Simulation summary

Compound & Symmetry & Method & Mean Bader charge (La) [e] & Mean Bader charge (Sb) [e] & Mean Bader charge (O) [e] \\
\hline
La$_2$SbO & P4/nmm & r2SCAN+rVV10 & 1.61 & -1.80 & -1.41 \\